monoclinic ordered InSe0.5S0.5 [No. 6], +1.2% biaxial strain in the (001) plane
functional: PBE+D3(BJ)
energy difference ΔE with respect to the unstrained lattice: 1.937 meV atom⁻¹
average in-plane stress (σxx + σyy)/2 (tensile > 0): 0.933 GPa

MoReS2Te2, sheet, +2.4% uniaxial strain along a shortest lattice vector
functional: PET-OMAD-S (machine-learned potential)
energy difference ΔE with respect to the unstrained lattice: 4.369 meV atom⁻¹
2D uniaxial stress σ (positive in tension): 1.855 N/m

monoclinic ordered Ge0.75Si0.25 [No. 12], +0.8% biaxial strain in the (100) plane
functional: GFN1-xTB (tight binding)
energy difference ΔE with respect to the unstrained lattice: 1.358 meV atom⁻¹
average in-plane stress (σxx + σyy)/2 (tensile > 0): 1.134 GPa

trigonal C2SiW [No. 156], +0.5% biaxial strain in the (0001) plane
functional: DFT-PBEsol
energy difference ΔE with respect to the unstrained lattice: 0.805 meV atom⁻¹
average in-plane stress (σxx + σyy)/2 (tensile > 0): 2.191 GPa

MoSeTe, sheet, +1% biaxial strain in its plane
functional: DFT-PBEsol
energy difference ΔE with respect to the unstrained lattice: 2.348 meV atom⁻¹
average in-plane stress σ2D (+ tensile, − compressive): 1.212 N/m

cubic AlMo6Pt [No. 200], +2% uniaxial strain along [001]
functional: DFT-PBEsol
energy difference ΔE with respect to the unstrained lattice: 7.894 meV atom⁻¹
longitudinal stress in uniaxial tension (+) or compression (−): 8.400 GPa

rhombohedral KNbO3 [No. 160], +2% biaxial strain in the (0001) plane, other dimensions held
functional: SCAN
energy difference ΔE with respect to the unstrained lattice: 9.047 meV atom⁻¹
average in-plane stress (σxx + σyy)/2 (tensile > 0): 5.635 GPa

trigonal AlGaInP3 [No. 156], -1% biaxial strain in the (0001) plane
functional: GFN1-xTB (tight binding)
energy difference ΔE with respect to the unstrained lattice: 2.120 meV atom⁻¹
average in-plane stress (σxx + σyy)/2 (tensile > 0): -1.460 GPa

hieratite (F6K2Si), -0.8% uniaxial strain along [001]
functional: DFT-PBE
energy difference ΔE with respect to the unstrained lattice: 0.177 meV atom⁻¹
longitudinal stress in uniaxial tension (+) or compression (−): -0.187 GPa

trigonal CaMg2Sb2 [No. 164], +1.2% biaxial strain in the (10-10) plane
functional: DFT (LDA)
energy difference ΔE with respect to the unstrained lattice: 2.139 meV atom⁻¹
average in-plane stress (σxx + σyy)/2 (tensile > 0): 1.038 GPa

rhombohedral AsIZn2 [No. 160], +2% biaxial strain in the (0001) plane, other dimensions held
functional: PET-OMat-S (machine-learned potential)
remark: doubtful: it relaxed to a cell whose proportions differ from the given one's by over 8%
energy difference ΔE with respect to the unstrained lattice: 7.082 meV atom⁻¹
average in-plane stress (σxx + σyy)/2 (tensile > 0): 1.747 GPa

trigonal F6Li2Zr [No. 162], +1% biaxial strain in the (0001) plane
functional: SCAN
energy difference ΔE with respect to the unstrained lattice: -0.298 meV atom⁻¹
average in-plane stress (σxx + σyy)/2 (tensile > 0): 1.000 GPa

Pb5Sn5S6Te4 [Cm], -2.4% biaxial strain in the (100) plane
functional: PET-OMAD-S (machine-learned potential)
energy difference ΔE with respect to the unstrained lattice: 12.84 meV atom⁻¹
average in-plane stress (σxx + σyy)/2 (tensile > 0): -3.330 GPa

monoclinic Pb7S6Se [No. 12], -1% uniaxial strain along [001]
functional: DFT-PBEsol
energy difference ΔE with respect to the unstrained lattice: 0.421 meV atom⁻¹
longitudinal stress in uniaxial tension (+) or compression (−): -0.511 GPa

trigonal SeSn3Te2 [No. 164], +1.2% biaxial strain in the (0001) plane
functional: DFT-PBE
energy difference ΔE with respect to the unstrained lattice: 1.897 meV atom⁻¹
average in-plane stress (σxx + σyy)/2 (tensile > 0): 0.770 GPa

orthorhombic AuLa4LiO8 [No. 65], +1.5% uniaxial strain along [001]
functional: PET-OMat-S (machine-learned potential)
energy difference ΔE with respect to the unstrained lattice: 2.345 meV atom⁻¹
longitudinal stress in uniaxial tension (+) or compression (−): 3.354 GPa

Pt2SnSi [Pmn21], -2% biaxial strain in the (001) plane
functional: PET-OMAD-S (machine-learned potential)
energy difference ΔE with respect to the unstrained lattice: 9.347 meV atom⁻¹
average in-plane stress (σxx + σyy)/2 (tensile > 0): -4.581 GPa

Sc4HfZrO10 [Amm2], -0.5% biaxial strain in the (001) plane
functional: MACE-MPA-0+D3(BJ) (machine-learned potential)
energy difference ΔE with respect to the unstrained lattice: 0.626 meV atom⁻¹
average in-plane stress (σxx + σyy)/2 (tensile > 0): -1.480 GPa

WMoS3Se, sheet, +0.8% uniaxial strain in its plane, at right angles to a shortest lattice vector
functional: Stillinger-Weber (force field)
energy difference ΔE with respect to the unstrained lattice: 0.627 meV atom⁻¹
2D uniaxial stress σ (positive in tension): 0.860 N/m

trigonal ordered Cd0.5Zn0.5O [No. 156], -1.5% biaxial strain in the (0001) plane
functional: PET-OMAD-S (machine-learned potential)
energy difference ΔE with respect to the unstrained lattice: 2.876 meV atom⁻¹
average in-plane stress (σxx + σyy)/2 (tensile > 0): -2.162 GPa

tetragonal Ga2Ta3 [No. 127], -1% biaxial strain in the (110) plane
functional: PET-OMat-S (machine-learned potential)
energy difference ΔE with respect to the unstrained lattice: 3.642 meV atom⁻¹
average in-plane stress (σxx + σyy)/2 (tensile > 0): -3.541 GPa

O2Ti(B) [No. 12], -3% uniaxial strain along [010], other dimensions held
functional: PET-OMat-S (machine-learned potential)
energy difference ΔE with respect to the unstrained lattice: 11.47 meV atom⁻¹
longitudinal stress in uniaxial tension (+) or compression (−): -10.27 GPa

orthorhombic Ba2O6ScTa [No. 25], -1.5% uniaxial strain along [100]
functional: DFT-PBEsol
energy difference ΔE with respect to the unstrained lattice: 3.083 meV atom⁻¹
longitudinal stress in uniaxial tension (+) or compression (−): -4.595 GPa

cubic Li2Mg [No. 227], -1% biaxial strain in the (001) plane
functional: SevenNet-0 (machine-learned potential)
energy difference ΔE with respect to the unstrained lattice: 0.460 meV atom⁻¹
average in-plane stress (σxx + σyy)/2 (tensile > 0): -0.375 GPa